First-principles data

We ran r²SCAN+rVV10 on one S atom on free-standing monolayer h-BN with a single B vacancy whose 3 rim atoms are replaced by O (at the transition state for passing through) (remark: bonds of the sheet break open) and found that its sheet deformation energy is 5.89 eV and its total magnetization is 0.00 μ_B.
When the reaction Si-Si + HBr → Si-Br + H-Si of one molecule with one Si-Si bond in hydrogenated amorphous silicon, with 10% H (modelled as H12Si108) (at one 2.29 Å bond picked as typical, with the attacked Si bonded to 1 H and 3 Si, and the leaving Si to 4 Si at angles of 103°, 113° and 123° to the bond) is calculated with r²SCAN on r²SCAN+rVV10 geometries (remark: barely checked against measurements; a learned potential made the glass; some cells of the glass have a lower form; probably about 0.2 eV too low, to judge by coupled cluster on molecules; the attacked bond doesn't fully break), the saddle-point energy (isolated molecule + pristine glass taken as zero) is 1.51 eV.
When a regular O atom (as a self-trapping site) near the interface of amorphous Al2O3 on amorphous InGa3Zn2O8 (distance to interface 1 = 0.1 Å, in a-InGa$_3$Zn$_2$O$_8$, nearest neighbors 1 × Al, 1 × Ga) is calculated with TASK (remark: one site in one model; shallow levels aren't counted), the stable charge q between the valence and conduction band edges of a-InGa$_3$Zn$_2$O$_8$ is 0.00 e.
When the reaction Mo((CH3)3CN)Cl2* → Mo((CH3)3CN)Cl* + Cl* on Mo(110) is calculated with RPBE//rev-vdW-DF2 (remark: this method puts whole depositions too far uphill; a bond is so stretched that an adsorbate may be little more than its pieces), the energy change of the surface reaction, each species adsorbed on its own is -0.78 eV.
When C on O's site next to interstitial H in beta-Ga2O3 (space group C2/m) (on the O site with 3 Ga neighbours at a mean 1.91 Å, net spin 0 μB at charge +3 and 1 μB at charge +2, in a metastable form at charge +3) is calculated with DD-r²SCAN (remark: it has rearranged away from the named sites; one charge is never the lowest (negative U)), the ε(+3/+2) − E$_v$ is 2.54 eV and the E$_c$ − ε(+3/+2) is 3.00 eV.
When B at the O position (B$_{O}$) in alpha-Al$_2$O$_3$ (space group R$\bar{3}$c, #167) (using elemental reference phases for the atomic chemical potentials) is calculated with HSE06 (remark: not checked against measurements), the thermodynamically stable charge state at E$_F$ = E$_{VBM}$ + E$_g$/2 is 3 e and the formation energy in the +3 charge state with the Fermi level at the valence band maximum is -1.63 eV.
We ran r²SCAN on r²SCAN+rVV10 geometries on the reaction Al-O + NH3 → Al-NH2 + H-O of one molecule with one Al-O bond in amorphous Al$_3$O$_3$N network (one representative scissile bond of 1.86 Å making angles of 129° and 140° at O, first shells: 5 O and 1 N around the attacked Al, 3 Al around the leaving O) (remark: the same calculation in r2SCAN+rVV10 missed its lab check on reaction energies; a learned potential made the glass; other bonds change too; the search is unsure in glasses with a metal; includes a lasting rearrangement of the glass) and found that its product-state energy with the free molecule plus empty glass as the zero of energy (negative = more stable) is 2.71 eV.
When the Si-Ga pair (Si$_{Ge}$–Ga$_{Ge}$) in rutile GeO$_2$ (space group P4$_2$/mnm, #136) (charge +1, spin 1, about Cs symmetry, nucleus: Ge with 6 O at 1.82 to 1.98 Å, 1.98 Å from the atom with the most spin) is calculated with DD-PBE0 on HSE06 geometries, the germanium-73 quadrupole coupling constant (QCC) is 20.8 MHz and the N↑ − N↓ in the atom's Voronoi cell is -0.008 electrons.
We ran PBEsol on the band of the skeletal bend at N bonded to two C and two Ga (mixed with the skeletal bend at Ga bonded to four N; the lower in wavenumber of 2 such; one mode per cell) at the reacting site after the step Hf(NMe2)4 → Hf(NMe2)3* + NMe2* on pristine GaN(10$\bar{1}$0) (A$_{cell}$ = 1.0 nm²) (remark: not checked against measurements; the product may have lower forms; rough, from few k-points) and found that its infrared band strength per cell, summed over the two in-plane axes is 120 km/mol.
We ran PBEsol on HSE06 geometries on Rh at the Zn position (Rh$_{Zn}$) in wurtzite ZnO (space group P6$_3$mc, #186) (charge state 0, total spin 3/2, approximate point group C3v) and found that its total oxygen spin population is 0.75 electrons, its total rhodium spin population is 2.13 electrons and its total zinc spin population is 0.12 electrons.
We ran ωB97M-V//ωB97X-D3(BJ) on an intermediate in the gas-phase formation of WBr4Cl and AlBrCl2 from WBr5 and AlCl3 via ligand exchange (multiplicity 2, with the old bond retained and the new bond formed) (remark: not checked against measurements; strong spin-orbit coupling is left out) and found that its H$_{rel}$ (298 K, separated reactants as zero) is -100.7 kJ/mol.
We ran HSE06 on r²SCAN geometries on an O atom (bonded to 3 In and 1 Ga; to 2 In and 1 Ga without the defect; 3.79 Å from the defect) at an O vacancy holding one H (charge +1; as H on metal; the missing O was bonded to 3 In and 1 Ga; nearest metals In at 2.1 Å, Ga at 2.2 Å, In at 2.2 Å, In at 2.5 Å and In at 3.4 Å) in indium gallium oxide (amorphous, 3 In per 1 Ga) (remark: such values missed their lab check; a learned potential made the glass; the sign means little, as η is near 1) and found that its ¹⁷O QCC (C_Q) is -3.52 MHz.
When an O atom (bonded to 4 Zn; 3.94 Å from the defect) at an O vacancy holding one H (charge +1; as H on metal; the missing O was bonded to 1 Ga and 3 Zn; nearest metals Zn at 1.9 Å, Ga at 2.0 Å, Zn at 2.0 Å, Zn at 2.4 Å and Zn at 3.1 Å) in gallium zinc oxide (amorphous, 1 Ga per 5 Zn) is calculated with r2SCAN (remark: such values missed their lab check; a learned potential made the glass), the ¹⁷O QCC (C_Q) is 2.22 MHz and the asymmetry parameter η of the electric field gradient tensor is 0.65.
When Pd-for-Ni substitution in amorphous Ni$_{55}$W$_{45}$ (mean value over the sites sampled) is calculated with r2SCAN (remark: a learned potential made the glass), the Pd Bader charge is -0.67 e, the Bader region volume of the Pd atom is 15.0 Å^3, the magnetic moment on Pd is 0 μ_B and the first-neighbour distance of the Pd atom is 2.43 Å.
We ran PBEsol on HSE06 geometries on the Mg-Mg pair (Mg$_{Si}$–Mg$_{Si}$) in alpha-quartz SiO$_2$ (space group P3$_2$21, #154) (charge -1, spin 1/2, about C1 symmetry, nucleus: Si with 4 O at 1.60 to 1.61 Å, 6.6 Å from the atom with the most spin) and found that its N↑ − N↓ in the atom's Voronoi cell is 0.000 electrons.
We ran RPBE//rev-vdW-DF2 on the reaction Sc(acac)3* + H* → Sc(acac)2* + Hacac* on Sc/Si-terminated ScSi(010) (axes c < a < b) (Hacac: acetylacetone (enol), acac: acetylacetonate) and found that its activation energy relative to the separately adsorbed reactants is 2.80 eV.
When the product complex of the gas-phase ligand exchange Cu(dmap)2 + SiH(CH3)3 → CuH(dmap) + Si(CH3)3(OCH(CH2N(CH3)2)(CH3)) (doublet; dmap: 1-dimethylamino-2-propoxide) is calculated with PW6B95-D3(BJ)//ωB97X-D3(BJ) (remark: not checked against measurements), the H$_{rel}$ (298 K, separated reactants as zero) is -49.5 kJ/mol.
We ran transition-state theory with Eckart tunneling on PW6B95-D3(BJ)//ωB97X-D3(BJ) on the gas-phase abstraction Ru(η4-C4H6)(η6-C6H5Et) + Br → Ru(cyclo[C(CHCH$_3$)CHCHCHCHCH])(CH$_2$CHCHCH$_2$) + HBr (PhEt: ethylbenzene) (remark: not checked against measurements; the pair may be trapped as a complex) and found that its log10 rate constant (cm3 molecule-1 s-1, 100 °C, high-P limit) is -9.6, its log10 rate constant (cm3 molecule-1 s-1, 200 °C, high-P limit) is -9.8, its log10 rate constant (cm3 molecule-1 s-1, 300 °C, high-P limit) is -10.0 and its log10 rate constant (cm3 molecule-1 s-1, 400 °C, high-P limit) is -10.2.
When the reaction Si-N + H2S → Si-SH + H-N of one molecule with one Si-N bond in a-SiOCN containing 11 at.% H (Si$_{40}$O$_{40}$N$_{18}$C$_{10}$H$_{14}$ cell) (min. found across such bonds) is calculated with r²SCAN+rVV10 (remark: this method missed its lab check on reaction energies; the glass is a bond-switching model), the product-state energy with the free molecule plus empty glass as the zero of energy (negative = more stable) is -0.75 eV.
When the surface reaction Rh(CH$_2$CHCH$_2$)$_2$(CH$_2$CHCH)_ads → Rh(CH$_2$CHCH$_2$)$_2$_ads + CH$_2$CHCH_ads over Rh(100) is calculated with optB88-vdW//rev-vdW-DF2 (remark: the same calculation in rev-vdW-DF2 missed its lab check; a bond is so stretched that an adsorbate may be little more than its pieces; the path may not begin at the reactant's pose), the activation energy from the adsorbed reactant is 0.17 eV.
We ran transition-state theory on r²SCAN+rVV10 on the reaction Si-C + CH3OH → Si-OCH3 + H-C of one molecule with one Si-C bond in H-free amorphous silicon oxycarbide with 9 at.% C (Si$_{42}$C$_{10}$O$_{64}$ model) (at one bond of length 1.94 Å chosen for a low saddle-point energy, nearest neighbours 3 O and 1 C for the attacked Si and 4 Si for the leaving C (at 106°, 110° and 114° relative to the bond)) (remark: not checked against measurements; the glass is a bond-switching model; may be several orders of magnitude too high; no tunnelling or back reaction) and found that its common logarithm of the rate constant in s⁻¹ at T = 25 °C, given a molecule neighboring the bond is -5.1 and its decadic logarithm of the rate in s⁻¹, normalised per bond, with the dissolved molecules in equilibrium with 1 bar of gas at 25 °C is -5.1.
When an O atom (of a hydroxyl; neighbours Ga at 1.87 Å (which has 4 O), In at 2.25 Å (6 O); H at 0.971 Å; 0.97 Å from the defect) at interstitial H (charge +1; as a hydroxyl; nearest metals Ga at 2.3 Å, In at 2.8 Å, Ga at 3.0 Å, Zn at 3.1 Å and Ga at 3.2 Å) in amorphous In-Ga-Zn oxide (In:Ga:Zn = 1:4:1) is calculated with r2SCAN (remark: such values missed their lab check; a learned potential made the glass; includes a lasting rearrangement of the glass), the ¹⁷O QCC (C_Q) is 7.74 MHz and the asymmetry parameter η of the electric field gradient tensor is 0.65.
We ran ωB97X-D3(BJ) on the TS for gas-phase protolytic ligand exchange between TaI5 and (CH3)2NNH2 forming Ta(CH3N(CH3)NH)I4 with release of HI (reaction step 1 of 2 on the singlet potential energy surface) and found that its magnitude of the imaginary vibrational frequency is 65 cm⁻¹ and its sum of Hirshfeld charges on the atoms of the first reactant is -0.40 e.
We ran RPBE on r²SCAN+rVV10 geometries on a shorted capacitor of wurtzite ZnO (0001) between Ti-ended TiN(111) electrodes (8 cation planes thick, rock-salt TiN strained to fit the film, single domain) (remark: the same calculation in r2SCAN+rVV10 missed its lab check; an interface reacted; sensitive to the k-mesh; carriers spilled into the film in r2SCAN+rVV10, so barriers and fields reflect a pinned band edge, not the interface; includes any change in the interface's bonding) and found that its n-type SBH difference between polarization states (away from minus toward the electrode) is -0.43 eV.